First-principles data

compound; case; method; remark; core-level O 1s binding-energy shift (relative to the same atom without the defect) [eV]; initial-state part of the O 1s shift (relative to the same atom without the defect) [eV]; final-state (screening) part of the O 1s shift (relative to the same atom without the defect) [eV]
amorphous Al2O3 film on amorphous InGaZn4O7; "O atom (bonded to 2 Al at 1.74 to 1.76 Å and 1 Zn at 1.93 Å; bonded to the added Zn; 3.1 Å into the amorphous Al2O3 from the interface) at Zn on Al's site (charge -1; 2.1 Å into the amorphous Al2O3 from the interface) in a stack"; PBEsol ΔSCF on HSE06 geometries; "atoms' shifts narrowly missed their lab check; one small model of the interface"; -1.05; -0.83; -0.22